Simulation summary

| Formula | Space group | Case | Theory | Result |
|---|---|---|---|---|
| calcium aluminum carbide CaAl2C2 | P-3m1 | (0001) in-plane biaxial strain of -1.2% | mBEEF | strain energy per atom 4.497 meV/atom; average in-plane stress (tensile positive) -4.558 GPa |
| tantalum phosphide Ta2P3 | P-6m2 | same cell size and shape as Mo2P3 | WC | density of states within about 0.2 eV of the Fermi energy 0.603 states/eV per atom |